BeCu2GeS4 (I-4) by PET-OMAD-S+D3(BJ) (machine-learned potential) => elastic stiffness coefficient c44 55.09 GPa, Poisson's ratio (Voigt–Reuss–Hill average) 0.312, polycrystalline longitudinal sound velocity 5.895 km/s, transverse wave speed cT in a polycrystalline solid 3.082 km/s, Debye temperature from elastic constants 405.1 K
rhombohedral double perovskite NiLa₂MnO₆ by r2SCAN => elastic stiffness coefficient c44 84.31 GPa, maximum site-projected spin moment 2.770 μB, Poisson's ratio (Voigt–Reuss–Hill average) 0.317, polycrystalline longitudinal sound velocity 6.360 km/s, transverse wave speed cT in a polycrystalline solid 3.290 km/s, Debye temperature from elastic constants 485.1 K [measured: NiLa2MnO6 (double perovskite): ordered moment = 3 μB (ceramic, for Mn, neutron diffraction)]
Co3 Hf2 Mn1 (R-3m, #166), under biaxial strain of -1.5% in the (0001) plane by LDA (remark: doubtful) => atomic volume 12.5 Å3/atom
carbon dioxide (P4₂/mnm, #136) by SevenNet-l3i5+D3(BJ) (machine-learned potential) => enthalpy of formation -1.31 eV/atom